Computed values

ordered Ba$_{0.25}$Sr$_{0.75}$TiO$_3$ [P4/mmm, no. 123] / DFT (r2SCAN) / ΔH$_f$ -3.44 eV per atom
CuSn$_4$S$_8$ [F-43m, no. 216] / DFT (r2SCAN) / ΔH$_f$ -0.46 eV per atom
GeSbTe$_3$ [R3m, no. 160] / vdW-DF-cx / ΔH$_f$ -0.08 eV per atom
BaSnTeO6 [P312] / HSE06+D3 / ΔH$_f$ -1.90 eV per atom
cubic Laves phase SrPt$_2$ / r2SCAN+rVV10 / ΔH$_f$ -0.93 eV per atom
LiGeBO$_4$ [I-4, no. 82] / DFT (r2SCAN) / ΔH$_f$ -2.26 eV per atom
AlTi2O5 [C2/m] / DFT (r2SCAN) / ΔH$_f$ -3.25 eV per atom
MgV$_5$O$_{12}$ [P1, no. 1] / r2SCAN+U / ΔH$_f$ -2.46 eV per atom
ordered MgGeAs$_{0.5}$P$_{1.5}$ [C2, no. 5] / hybrid DFT (HSE06) / ΔH$_f$ -0.37 eV per atom
chalcopyrite ZnGeP2 [I-42d] / DFT (r2SCAN) / ΔH$_f$ -0.29 eV per atom [lab value: formation enthalpy = -96.7 kJ/mol]
ψ-Au$_3$In$_2$ / DFT (r2SCAN) / ΔH$_f$ -0.22 eV per atom
Cs$_4$Sn$_2$Te$_7$ [C2/c, no. 15] / r2SCAN+rVV10 / ΔH$_f$ -0.82 eV per atom